Simulation summary

Calculations on m-hafnium oxide with HSE06@PBE yield a calculated band gap of 5.9 eV. Measurements on it find a band gap of 5.8 eV (monoclinic).